Q: What does HSE06 give for LiGdSiO₄ (Pnma, no. 62)?
A: The calculated minimum direct band gap is 6.55 eV.

Q: What does r2SCAN give for Pb3Ta4O13 (R3m)?
A: The crystal density is 8.71 g/cc, the energy above the convex hull of competing phases is 12 meV atom⁻¹ and the atomization energy per atom is 6.50 eV/atom.

Task: estimate the HSE06 result for Hg3CdSe4 (Pmn21).
Answer: calculated minimum direct band gap 0.29 eV and calculated band gap with SOC 0.17 eV

Task: estimate the r2SCAN result for Rb₆BaBi₄Hf₄O₁₈ (P2/m, no. 10).
Answer: cell volume per atom 19 Å³/atom

Q: What does r2SCAN give for a (001) slab of Sc₃SiS₂ (Immm, no. 71) (remark: on (001), N next to Sc, H to Sc and Si)?
A: The dissociative adsorption barrier of gas-phase NH₃ (r2SCAN) is 0.21 eV, the kinetic barrier to dissociation of surface-bound NH₃ with the r2SCAN meta-GGA is 1.16 eV, the transition-state (TS) energy for NH₃ splitting at the r2SCAN level is 0.21 eV and the EFS(NH₃ dissociation, adjacent fragments, r²SCAN) is -0.17 eV.

Task: estimate the r2SCAN+D4 result for Ra₂S (P-3m1, no. 164).
Answer: bulk modulus B0 17 GPa

Q: What does r2SCAN give for ZnSi₂N₂ (Cmc2₁, no. 36)?
A: The crystal density is 2.98 g/cc, the energy above the convex hull of competing phases is 346 meV atom⁻¹ and the atomization energy per atom is 4.63 eV/atom.

Task: estimate the r2SCAN+rVV10 result for a (11-20) slab of GeSi₁₁C₁₂ (P3m1, no. 156).
Answer: semilocal electron affinity χ = E_vac − EC 4.50 eV and ionization potential (semilocal DFT) 6.21 eV

Q: What does r2SCAN give for LiCr4N5 (P-1)?
A: The cell volume per atom is 9 Å³/atom.

Task: estimate the r2SCAN+rVV10 result for SrPbMo₂O₈ (I-4, no. 82).
Answer: shear elastic modulus 32 GPa and tensile modulus 85 GPa

Q: What does r2SCAN give for HfSnN₂ (R-3m, no. 166)?
A: The crystal density is 9.09 g/cc, the atomization energy per atom is 5.67 eV/atom and the DOS at EF is 0.079 per eV per atom.

Task: estimate the r2SCAN result for a (11-20) slab of Mg₇Si₆PoF₄₂ (R-3, no. 148).
Answer: γ_surf 0.8 J/m^2

Q: What does r2SCAN give for LaHf2NbC2N2 (R-3m)?
A: The cell volume per atom is 13 Å³/atom.

Task: estimate the r2SCAN+U result for a (110) slab of SrNiSi₂O₆ (C2/c, no. 15) (on: cation).
Answer: adsorption energy of CO at a cation site -0.36 eV

Task: estimate the r2SCAN result for Ti₃PdPt₃AlGe₄ (R3m, no. 160).
Answer: bulk modulus B0 154 GPa

Q: What does r2SCAN give for CuScTiSe₂S₂ (P4₁22, no. 91)?
A: The magnetization M is 0.0 μB per atom.